Calculated properties

Sr₈Y₃Cu₈InNb₄O₃₂ [P1] by DFT-r2SCAN => volume 12.3 Å3/atom
Y16PdAl15O48 [P-1], (11-1) surface by DFT-r2SCAN => surface energy σ 1.60 J m⁻²
NaSrMnH6 [F-43m], (111) surface by DFT-r2SCAN (remark: may be polar) => surface energy σ 0.41 J m⁻²
LiPd₆Pb [Fm3̄m], (111) surface, slab: large by BEEF-vdW, on RPBE's structures => energy of adsorption Ead of carbon at the BEEF-vdW level 2.06 eV, E_ads of CH₃ (BEEF-vdW) 0.71 eV, difference in adsorption energies (C minus CH₃) at the BEEF-vdW level 1.34 eV
Y₆Cu₂Ag [Immm], (111) surface by r2SCAN+rVV10 => work function 3.38 eV
NaGdO₂ [I4₁/amd] by DFT-r2SCAN => theoretical VBM–CBM gap 4.47 eV
Ag2GeO3 [P212121] by DFT-HSE06 => net magnetic moment μ 0.00 μB/atom
CaYSi2 [Pmma] by DFT-r2SCAN => mean energy for a set of vacant lattice sites 1.72 eV
MnZrO₃ [R3c] by r2SCAN+U, quasi-harmonic to first order => r2SCAN+U mean linear CTE at room temperature 6.9 ppm/°C, r2SCAN+U mean CLTE, 300 K to 1000 K 8.1 ppm/°C, mode-averaged Gruneisen parameter ⟨γ⟩ at room temperature calculated with r²SCAN+U 1.31, product of volumetric thermal expansion coefficient and isothermal bulk modulus at room temperature (r2SCAN+U) 3.56 MPa/K
LaFeRhSi₂ [I4̄m2] by DFT-r2SCAN => theoretical density 6.81 g/cc, E_hull (compound itself excluded from the hull) 42 meV atom⁻¹, cohesive energy (E_coh) 5.46 eV per atom, DOS at EF 0.58 per eV per atom
Er2AsCl2 [P-3m1] by r2SCAN+rVV10 => formation energy -2.21 eV per atom
AlSn₁₆(BF₄)₇F₂₈ [Cm], (101̄) surface by r2SCAN+rVV10 => surface energy σ 0.18 J m⁻²
Sr₇Mg₁₆NiO₂₄ [P1] by PBE0 => formation energy -2.64 eV per atom
SrCu₂Sb₂ [P4/nmm], (112) surface by DFT-r2SCAN => oxygen adsorption energy calculated with the r²SCAN functional 0.55 eV, ΔE_ads(OOH) at the r²SCAN level 2.49 eV, atomic oxygen adsorption energy minus OOH adsorption energy from the r²SCAN meta-GGA -1.94 eV
Zr₃Ge [P4₂/n], (210) surface by DFT-r2SCAN => surface energy σ 1.87 J m⁻²
Fe2Co4GaSi [R-3m], (11-20) surface by DFT-r2SCAN => hydrogen adsorption energy calculated with the r²SCAN functional -0.78 eV, sulfur adsorption energy calculated with the r²SCAN functional -2.459 eV, r2SCAN adsorption energy of H relative to that of S 1.68 eV